First-principles data

PET-OMat-S (machine-learned potential) run on NiCo2Al3 in #123 (remark: without LO-TO splitting) finished: highest Γ-point phonon frequency = 365 cm-1
LAK run on 3R-niobium diselenide in #160, (0001) in-plane biaxial strain of -1% finished: mean density of states in a window of roughly ±0.2 eV centred on E_F = 0.863 states/eV per atom, average v_F = 2.440 10⁵ m/s
PBEsol+U run on Ba2RuInO6 in #225 (remark: not the ground state) finished: m_e* = 1.41 m₀
hybrid DFT (HSE06) run on CaCo2O6 in #162 (remark: doubtful: the run may have ended in a false, metastable or unconverged electronic or spin state) finished: spin polarization P close to the Fermi level = -100 %
r²SCAN+D3(BJ) run on PdNb2S4Se2 in #12, ε = +1% along [010], all other strain components zero finished: mean density of states in a window of roughly ±0.2 eV centred on E_F = 0.168 states/eV per atom, total energy per atom referenced to zero strain = 1.021 meV atom⁻¹, uniaxial stress (tension positive) = 1.558 GPa
DFT (r2SCAN) run on Mg4Bi2O in #139 (remark: doubtful: the gap is so narrow that the bands may be inverted) finished: m_e* = 0.23 m₀
DFT (r2SCAN) run on SrCaMn4P4 in #65 (remark: doubtful: it relaxed to a cell whose proportions differ from the given one's by over 8%) finished: magnetization M = 0.81 Bohr magnetons per atom
optB88-vdW run on YSeI in #59, (001) in-plane biaxial strain of -2% finished: computed E_g^dir = 2.011 eV